{"compound": "NbGaGe", "space_group": "Cmcm", "method": "BEEF-vdW", "total magnetic moment per atom [μB/atom]": 0.0}
{"compound": "TiO2 (110)", "space_group": "I4/mmm, tetragonal", "system": "slab: large", "method": "the study of adsorption in HSE06 (starting from r2SCAN's structures)", "energy of adsorption of OH from the Heyd–Scuseria–Ernzerhof (HSE06) functional [eV]": 2.37}
{"compound": "Al2SbAs", "space_group": "Pmn21", "method": "r2SCAN+rVV10", "volume [Å^3/atom]": 26}
{"compound": "Ba2PtO2", "space_group": "I4/mmm, tetragonal", "method": "DFT (r2SCAN)", "elastic shear modulus [GPa]": 36, "Young's modulus of elasticity [GPa]": 93}
{"compound": "Ba2Sc8Mg7Zr16C19", "space_group": "P3m1", "method": "DFT (r2SCAN)", "volume [Å^3/atom]": 18}
{"compound": "Ca3(PO4)2", "space_group": "P21/c", "method": "DFT (r2SCAN)", "separation between the STH level and the top of the valence band [eV]": 2.35, "self-trapping energy EST of a hole [eV]": 0.95, "depth of the self-trapped hole level on O [eV]": 2.35}
{"compound": "Be2AsBr", "space_group": "I-42d", "system": "Ge on As's site", "method": "the study of a defect (r2SCAN+rVV10, against HSE06's band edges, with one trapped carrier's self-interaction removed)", "E_form (mid-gap Fermi level, growth conditions favoring the defect) [eV]": 2.33}
{"compound": "Pd3Pb3Bi4", "space_group": "I4/m, tetragonal", "method": "r2SCAN+rVV10", "elastic shear modulus [GPa]": 19, "Young's modulus of elasticity [GPa]": 51}
{"compound": "CsMgHfF7", "space_group": "Cmcm, orthorhombic", "method": "hybrid DFT (HSE06)", "theoretical band-gap energy [eV]": 9.0}
{"compound": "CsVN2", "space_group": "Fd-3m, cubic", "method": "DFT (r2SCAN)", "calculated density [g/cm3]": 4.89, "energy above the convex hull of competing phases [meV atom⁻¹]": -198, "E_coh [eV per atom]": 4.70}
{"compound": "LiHgGaF6", "space_group": "P-31c", "method": "G0W0@r2SCAN", "theoretical G0W0 band gap [eV]": 6.53}
{"compound": "CaAl2As2", "space_group": "P63/mmc, hexagonal", "method": "DFT (r2SCAN)", "calculated density [g/cm3]": 3.49, "energy above the convex hull of competing phases [meV atom⁻¹]": 25}
{"compound": "Sc4Mg23", "space_group": "F-43m, cubic", "method": "DFT (r2SCAN)", "calculated density [g/cm3]": 1.98, "energy above the convex hull of competing phases [meV atom⁻¹]": 34, "E_coh [eV per atom]": 2.04, "density of states at the Fermi level [per eV per atom]": 0.50}
{"compound": "SrAg2GeSe4", "space_group": "I222, orthorhombic", "method": "r2SCAN+rVV10", "elastic shear modulus [GPa]": 16, "Young's modulus of elasticity [GPa]": 43}
{"compound": "NiPdPb3", "space_group": "Pnma, orthorhombic", "method": "DFT (PBEsol)", "formation energy from the elements [eV per atom]": 0.0}
{"compound": "SnNbS2", "space_group": "P63/mmc, hexagonal", "system": "Vac(Sn)^0 defect", "method": "DFT (r2SCAN)", "net magnetic moment of the vacancy supercell relative to the pristine supercell [μB]": 0.00}
{"compound": "Th2SnO5", "space_group": "P21/m, monoclinic", "method": "hybrid DFT (HSE06)", "theoretical band-gap energy [eV]": 2.1}
{"compound": "LiMnAl2", "space_group": "P4/mmm, tetragonal", "method": "DFT (r2SCAN)", "largest atomic magnetic moment [μB]": 3.16, "μ0M [T]": 0.00, "Fermi-level spin polarization magnitude [%]": 0.00, "magnetic energy difference ΔE = E_other − EFM (lowest-energy other order) [meV per magnetic atom]": -50}
{"compound": "Mn3FeTa2N6", "space_group": "P21, monoclinic", "method": "DFT (r2SCAN)", "total magnetic moment per atom [μB/atom]": 0.0}
{"compound": "Ca2MgHg3O6", "space_group": "P63/mcm, hexagonal", "method": "DFT (r2SCAN)", "volume [Å^3/atom]": 16}
{"compound": "Sr4Ca3Cd4Sb4Te5", "space_group": "R-3m, rhombohedral", "method": "r2SCAN+rVV10", "theoretical smallest valence-to-conduction band separation at the same k-point [eV]": 0.88}
{"compound": "TlTa7Mo2N10", "space_group": "P-6m2", "method": "r2SCAN+rVV10", "total magnetic moment per atom [μB/atom]": 0.0}
{"compound": "Hf15OsO32", "space_group": "P1, triclinic", "method": "DFT (r2SCAN)", "total magnetic moment per atom [μB/atom]": 0.0}
{"compound": "La2MgSnO6", "space_group": "P21/c", "method": "PBE0", "theoretical smallest valence-to-conduction band separation at the same k-point [eV]": 6.82, "calculated density [g/cm3]": 6.63}